Computed values

H-passivated Ge(111), reaction Si2H6(g) + H* → Si2H5* + H2(g) (exchange with a surface group; the molecule's Si atom gives one of its own H atoms to the leaving group, and takes the surface's) at a surface Ge atom, in-plane supercell area 1.25 nm² by r²SCAN+rVV10 → d(Si–Ge) at the TS (bond formed) 4.40 Å, d(Si–H) at the TS (bond formed) 3.23 Å, R(H-H) in the transition-state geometry, new bond 1.07 Å, R(Si-H) in the transition-state geometry, shorter of the two bonds broken 1.56 Å, transition-state interatomic distance of the Si–H bond broken in the reaction, larger of two values 1.64 Å, TS bond length of the Ge–H bond that is cleaved 1.54 Å